First-principles data

[r2SCAN+rVV10] BeTe2Zn (Cm): linear pressure coefficient of Eg = -36.8 meV/GPa, calculated band gap volume deformation potential = 2.07 eV, inverse volume compressibility = 56.4 GPa
[r2SCAN meta-GGA] BaNa2O7V2 (R32): enthalpy of formation = -2.62 eV per atom
[r2SCAN+rVV10] C16H20CuMo6N6O22 (P-1): B/G ratio = 2.05, longitudinal speed of sound = 4.21 km/s, vt = 2.29 km/s, average speed of sound = 2.55 km/s, Debye temp. = 350 K, glass limit of κ_lat = 1.0 W/(m K)
[r2SCAN meta-GGA] Ca2MgZn7 (P-4m2): unscreened plasma energy of the conduction electrons = 6.76 eV, minimum Drude plasma frequency over polarization directions = 6.32 eV, ħω of the lowest plasmon = 11.28 eV, plasmonic quality factor −ε1/ε2 at 633 nm = 2.0, fraction of incident sunlight absorbed by an opaque specimen = 22 %, VLT (10 nm film) = 40 %
[r2SCAN meta-GGA] BiMgMnO6 (P-1): me* = 1.80 m₀
[r2SCAN meta-GGA] Ba5MnN5 (C2/m): n(Ba 5p) per atom summed over filled states = 5.9, mean energy of the filled barium 5p states measured from the valence band edge = -13.36 eV, n(Mn 3d) per atom summed over filled states = 5.0, mean energy of the filled manganese 3d states measured from the valence band edge = -4.53 eV, n(N 2p) per atom summed over filled states = 4.4, mean energy of the filled nitrogen 2p states measured from the valence band edge = -2.76 eV
[r2SCAN+rVV10] ClI3 (Cmc2_1): minimum iodine–chlorine bond distance d_min = 2.53 Å, shortest I–I distance = 2.89 Å
[r2SCAN meta-GGA] Ba2O12Pt3Sb (R-3m): Vzz(Ba) = -0.58 ×10²¹ V/m², asymmetry parameter of the electric field gradient at Ba = 0.00, magnitude of CQ(Ba) = 3.29 MHz, highest nuclear quadrupole resonance frequency of barium = 1.65 MHz, Vzz(Sb) = 2.12 ×10²¹ V/m², asymmetry parameter of the electric field gradient at Sb = 0.00
[r2SCAN meta-GGA] Sc3MgRh4 (R-3m): electronic DOS at the Fermi energy = 0.30 per eV per atom
[HSE06 hybrid DFT] SrYCuTeSe2 (Cmcm): calculated E_gap = 1.55 eV
[r2SCAN meta-GGA] AuCuMg2 (Fm-3m): real part of the relative permittivity at 633 nm = -23, dielectric loss factor ε″ at 633 nm wavelength = 25
[r2SCAN shifted to the HSE06 gap] BaO5PdY2 (P4/mbm): no(589 nm) = 2.16, refractive index for 589 nm light polarised parallel to the c-axis = 2.25
[r2SCAN+rVV10] HgSn2Bi2 (C2/m): Hg 5d projected DOS at the Fermi level (states/eV per Hg atom) = 0.026, Sn 5s projected DOS at the Fermi level (states/eV per Sn atom) = 0.091, Sn 5p projected DOS at the Fermi level (states/eV per Sn atom) = 0.38, Bi 6s projected DOS at the Fermi level (states/eV per Bi atom) = 0.036, Bi 6p projected DOS at the Fermi level (states/eV per Bi atom) = 0.57
[r2SCAN meta-GGA] NaAg2HCl4 (Fmm2): enthalpy of formation = -0.94 eV per atom
[r2SCAN meta-GGA] AgGaY (P-62m): product of resistivity and electron mean free path along the least favourable axis = 23.8 ×10⁻¹⁶ Ω m²
[r2SCAN shifted to the HSE06 gap] AlCs2F5 (Pmn2_1): direct absorption onset at α = 1 μm⁻¹ = 8.59 eV, calculated absorption onset energy minus bandgap = 0.51 eV, direct absorption onset at α = 10 μm⁻¹ = 9.99 eV, absorption coefficient at 589 nm from direct transitions = 0.00 per μm, theoretical maximum power conversion efficiency of a 0.5 μm thick solar cell from direct absorption = 0.0 %